Calculations on Ta5Cr (space group C2/m, no. 12) (-2% uniaxial strain along [001]) with HSE06 yield an average volume per atom of 17.0 Å^3/atom.
With HSEsol+SOC, we obtain for NbPt4 (space group I4/m, no. 87) a computed E_gap of 0.00 eV.